DFT results

[ωB97X-D3(BJ)] gaseous acnac, name: the neutral radical of the 4-methylamino-3-penten-2-onato ligand: lowest sum of Hirshfeld atomic charges over one CH3 group = 0.04 e, max. signed Hirshfeld charge on one CH3 group = 0.09 e, q_Hirshfeld(N) = -0.18 e, minimum q_Hirshfeld over C atoms not bonded to H = 0.06 e, highest Hirshfeld charge among C atoms not bonded to H = 0.13 e, net Hirshfeld charge on the CH fragment = 0.05 e
[ωB97X-D3(BJ)] gaseous HNsBu2⁺, doublet, cation of: di-sec-butylamine: lowest sum of Hirshfeld atomic charges over one CH3 group = 0.06 e, max. signed Hirshfeld charge on one CH3 group = 0.12 e, Hirshfeld (stockholder) charge of each CH2 group = 0.07 e, Hirshfeld (stockholder) charge of each CH group = 0.11 e, net Hirshfeld charge on the NH fragment = 0.28 e, minimum Hirshfeld spin population of an individual CH3 moiety = 0.01
[ωB97X-D3(BJ)] gaseous (SiMe2OMe)2O, name: 1,3-dimethoxytetramethyldisiloxane: lowest sum of Hirshfeld atomic charges over one CH3 group = -0.08 e, max. signed Hirshfeld charge on one CH3 group = 0.12 e, least positive oxygen partial atomic charge (Hirshfeld) = -0.36 e, most positive O net atomic charge by Hirshfeld partitioning = -0.28 e, partial charge per Si atom (Hirshfeld) = 0.49 e
[ωB97X-D3(BJ)] gaseous NiPr2, name: diisopropylaminyl radical: lowest sum of Hirshfeld atomic charges over one CH3 group = 0.01 e, max. signed Hirshfeld charge on one CH3 group = 0.02 e, Hirshfeld (stockholder) charge of each CH group = 0.03 e, q_Hirshfeld(N) = -0.14 e, minimum Hirshfeld spin population of an individual CH3 moiety = 0.02, highest Hirshfeld spin population on one CH3 group = 0.06
[ωB97X-D3(BJ)] gaseous dmamp, name: 1-dimethylamino-2-methyl-2-propoxyl radical: lowest sum of Hirshfeld atomic charges over one CH3 group = 0.02 e, max. signed Hirshfeld charge on one CH3 group = 0.08 e, q_Hirshfeld(N) = -0.13 e, net Hirshfeld charge on the CH2 fragment = 0.10 e, net Hirshfeld charge on the carbon atom carrying no hydrogen atoms = 0.04 e, q_Hirshfeld(O) = -0.19 e
[ωB97X-D3(BJ)] gaseous CH2(SiMe3)2⁺, doublet, cation of: bis(trimethylsilyl)methane: lowest sum of Hirshfeld atomic charges over one CH3 group = -0.01 e, max. signed Hirshfeld charge on one CH3 group = 0.04 e, partial charge per Si atom (Hirshfeld) = 0.44 e, net Hirshfeld charge on the CH2 fragment = 0.05 e, minimum Hirshfeld spin population of an individual CH3 moiety = 0.00, highest Hirshfeld spin population on one CH3 group = 0.14
[ωB97X-D3(BJ)] gaseous Me-amd⁻, singlet, anion of: the neutral radical of the N,N'-dimethylacetamidinato ligand: lowest sum of Hirshfeld atomic charges over one CH3 group = -0.09 e, max. signed Hirshfeld charge on one CH3 group = -0.07 e, partial charge per N atom (Hirshfeld) = -0.36 e, net Hirshfeld charge on the carbon atom carrying no hydrogen atoms = 0.01 e